DFT results

Au substituting for Ge in chalcopyrite CdGeAs2 (I-42d) (1 in 8) was studied in r2SCAN+D3(BJ), where its substitution energy E_sub equals 1.77 eV.